According to LAK on r²SCAN geometries, an In atom (bonded to 5 O; 3.88 Å from the defect) at an O vacancy holding one H (charge +1; as H on metal; the missing O was bonded to 1 In, 1 Ga and 1 Zn; nearest metals Zn at 1.9 Å, In at 2.2 Å, Zn at 2.7 Å, Ga at 2.9 Å and In at 3.2 Å) in low-density amorphous structure of InGaZnO4 at 5.24 grams per cubic centimetre (remark: such values missed their lab check, which had only other elements; a learned potential made the glass) has a QCC C_Q for In-115 of 347 MHz.